DFT results

LaYTi2O6 in #26 by HSE06 → sizes of the largest moments within atomic spheres (Ti) 0.67 μB
Co2PdRhSe6 in #146 by HSE06 → sizes of the largest moments within atomic spheres (Co) 1.07 μB, sizes of the largest moments within atomic spheres (Se) 0.12 μB